r2SCAN predicts that Cs2O [P42/mnm, No. 136] has an energy difference E(fluorite) − E(this structure) of -7 meV atom⁻¹.